Computed values

Task: estimate the revTPSS result for Ru2Al3 (I4/mmm) (-1% biaxial strain in the (001) plane).
Answer: density of states N(E) averaged over approximately EF ± 0.2 eV 0.269 states/eV per atom

Task: estimate the optB88-vdW result for NbWS4 (P2/m).
Answer: density of states N(E) averaged over approximately EF ± 0.2 eV 0.530 states/eV per atom

Q: What does DFT (r2SCAN) give for NiCuAl2 (Cmme) (lattice parameters set to IrCuAl2 values)?
A: The density of states N(E) averaged over approximately EF ± 0.2 eV is 0.354 states/eV per atom.

Q: What does WC give for Zr4MoCo (I422)?
A: The density of states N(E) averaged over approximately EF ± 0.2 eV is 1.274 states/eV per atom.

Task: estimate the SCAN+rVV10 result for KNiCl3 (Pm-3m) (remark: not the ground state; doubtful).
Answer: density of states N(E) averaged over approximately EF ± 0.2 eV 0.319 states/eV per atom

Task: estimate the vdW-DF-C09 result for Ta2TiSiC4 (P3m1) (+1% biaxial strain in the (10-10) plane).
Answer: density of states N(E) averaged over approximately EF ± 0.2 eV 0.488 states/eV per atom

Task: estimate the DFT (r2SCAN) result for VTaFe4 (F-43m) (remark: doubtful: the cells may be in different spin or electronic states, so their differences needn't come from the stated change).
Answer: density of states N(E) averaged over approximately EF ± 0.2 eV 0.737 states/eV per atom, spin polarization near the Fermi level 40.81 %, shear modulus (VRH average) 107.5 GPa, VRH-averaged elastic modulus E 268.2 GPa, elastic stiffness constant C11 299.9 GPa and elastic stiffness constant C12 115.3 GPa

Q: What does HSE12s give for Pt2Mg3 (P-3m1)?
A: The density of states N(E) averaged over approximately EF ± 0.2 eV is 0.311 states/eV per atom, the shear modulus (VRH average) is 36.50 GPa, the VRH-averaged elastic modulus E is 96.53 GPa, the elastic stiffness constant C11 is 135.8 GPa, the elastic stiffness constant C12 is 69.74 GPa and the elastic stiffness constant C13 is 60.36 GPa.

Q: What does PBEsol+SOC give for Cu7Ag (P-6m2)?
A: The density of states N(E) averaged over approximately EF ± 0.2 eV is 0.349 states/eV per atom.

Q: What does HLE17 give for Ti2Cu3 (P4/nmm) (+1.2% biaxial strain in the (001) plane)?
A: The density of states N(E) averaged over approximately EF ± 0.2 eV is 0.554 states/eV per atom, the spin polarization near the Fermi level is 4.18 % and the largest local magnetic moment (spin contribution) is 0.826 μ_B.

Q: What does DFT (r2SCAN) give for Co2Ni2AgAl5 (P2/m) (at 2 GPa)?
A: The density of states N(E) averaged over approximately EF ± 0.2 eV is 0.463 states/eV per atom.

Q: What does DFT-PBEsol give for Mo3NbCN3 (Amm2)?
A: The density of states N(E) averaged over approximately EF ± 0.2 eV is 0.383 states/eV per atom.

Task: estimate the rev-vdW-DF2 result for Sr4Au3Sb (I4/mmm) (biaxial ε∥ = -1%, (001) plane).
Answer: density of states N(E) averaged over approximately EF ± 0.2 eV 0.555 states/eV per atom

Task: estimate the r2SCAN+D4 result for GaSe (Fm-3m).
Answer: density of states N(E) averaged over approximately EF ± 0.2 eV 0.400 states/eV per atom and average electron speed at the Fermi level 9.975 10⁵ m/s

Task: estimate the hybrid DFT (HSE06) result for NbAu (P4/mmm) (biaxial ε∥ = +1%, (001) plane).
Answer: density of states N(E) averaged over approximately EF ± 0.2 eV 0.582 states/eV per atom, average electron speed at the Fermi level 6.870 10⁵ m/s, strain energy per atom 3.483 meV atom⁻¹ and average in-plane stress (σxx + σyy)/2 (tensile > 0) 3.009 GPa

Task: estimate the optPBE-vdW result for MgCoCuZn (Pmmm) (lattice parameters set to MgRhCuZn values).
Answer: density of states N(E) averaged over approximately EF ± 0.2 eV 0.767 states/eV per atom, average electron speed at the Fermi level 2.894 10⁵ m/s, spin polarization near the Fermi level -36.66 % and largest local magnetic moment (spin contribution) 0.797 μ_B

Task: estimate the MS2 result for Rh8Cu (I4/mmm) (at 16 GPa).
Answer: density of states N(E) averaged over approximately EF ± 0.2 eV 1.467 states/eV per atom

Task: estimate the DFT (r2SCAN) result for CaLi (Pm-3m).
Answer: density of states N(E) averaged over approximately EF ± 0.2 eV 0.847 states/eV per atom, average electron speed at the Fermi level 6.049 10⁵ m/s, shear modulus (VRH average) 8.99 GPa, VRH-averaged elastic modulus E 22.83 GPa, elastic stiffness constant C11 25.10 GPa and elastic stiffness constant C12 12.27 GPa

Task: estimate the DFT-PBEsol result for PtNi2Si (I-4m2) (on the lattice of PtNi2Ga).
Answer: density of states N(E) averaged over approximately EF ± 0.2 eV 0.722 states/eV per atom, average electron speed at the Fermi level 3.419 10⁵ m/s and largest local magnetic moment (spin contribution) 0.000 μ_B

Q: What does SG4 give for NaAuF4 (P4/mmm)?
A: The density of states N(E) averaged over approximately EF ± 0.2 eV is 0.159 states/eV per atom.

Task: estimate the HISS result for MoCo (Pnma).
Answer: density of states N(E) averaged over approximately EF ± 0.2 eV 0.539 states/eV per atom

Q: What does DFT-PBEsol give for PdNiAu6 (I4/mmm) (biaxial ε∥ = +1%, (001) plane)?
A: The density of states N(E) averaged over approximately EF ± 0.2 eV is 0.482 states/eV per atom, the strain energy per atom is 0.404 meV atom⁻¹ and the average in-plane stress (σxx + σyy)/2 (tensile > 0) is 0.586 GPa.

Q: What does OFR2 give for Mg3La3Pt2Ni (P-62m)?
A: The density of states N(E) averaged over approximately EF ± 0.2 eV is 0.791 states/eV per atom.

Task: estimate the DFT-PBEsol result for Y2PN2 (I4/mmm) (lattice parameters set to U2PN2 values).
Answer: density of states N(E) averaged over approximately EF ± 0.2 eV 0.969 states/eV per atom, elastic stiffness constant C11 -5.00 GPa, elastic stiffness constant C12 131.6 GPa, elastic stiffness constant C13 178.1 GPa, elastic stiffness constant C33 81.91 GPa and elastic stiffness constant C44 21.16 GPa

Q: What does LDA (VWN) give for TiCo (Pm-3m) (biaxial ε∥ = -2%, (110) plane)?
A: The density of states N(E) averaged over approximately EF ± 0.2 eV is 1.326 states/eV per atom, the average electron speed at the Fermi level is 3.296 10⁵ m/s and the largest local magnetic moment (spin contribution) is 0.000 μ_B.

Q: What does r2SCAN+D3(BJ) give for PbTeS4 (P2/m)?
A: The density of states N(E) averaged over approximately EF ± 0.2 eV is 0.226 states/eV per atom, the shear modulus (VRH average) is 14.29 GPa, the VRH-averaged elastic modulus E is 37.32 GPa and the VRH Poisson's ratio is 0.306.

Q: What does DFT (r2SCAN) give for PbSi3 (Pmmn) (on the lattice of SnSi3)?
A: The density of states N(E) averaged over approximately EF ± 0.2 eV is 0.021 states/eV per atom.

Task: estimate the hybrid DFT (HSE06) result for Sn3Ga (Pm-3m).
Answer: density of states N(E) averaged over approximately EF ± 0.2 eV 0.492 states/eV per atom, elastic stiffness constant C11 45.06 GPa, elastic stiffness constant C12 53.00 GPa and elastic stiffness constant C44 10.28 GPa

Q: What does DFT-PBEsol give for TiCoNi2 (P4/mmm)?
A: The density of states N(E) averaged over approximately EF ± 0.2 eV is 0.780 states/eV per atom, the average electron speed at the Fermi level is 2.069 10⁵ m/s, the spin polarization near the Fermi level is -55.45 %, the largest local magnetic moment (spin contribution) is 0.525 μ_B, the MCA energy (positive for easy-axis anisotropy) is -0.001 meV atom⁻¹ and the K_MCA (> 0 for an easy axis) is -0.009 MJ/m³.

Task: estimate the MS0 result for B2 YbZn (Pm-3m).
Answer: density of states N(E) averaged over approximately EF ± 0.2 eV 0.470 states/eV per atom and average electron speed at the Fermi level 6.922 10⁵ m/s

Q: What does PBEsol+U give for Gd2BiO2 (I4/mmm) (shear strain of +4.5% between the [100] and [001] directions)?
A: The density of states N(E) averaged over approximately EF ± 0.2 eV is 0.125 states/eV per atom, the spin polarization near the Fermi level is -0.81 % and the largest local magnetic moment (spin contribution) is 6.856 μ_B.

Q: What does hybrid DFT (HSE06) give for Y2Au4In3 (P-3m1)?
A: The density of states N(E) averaged over approximately EF ± 0.2 eV is 0.284 states/eV per atom.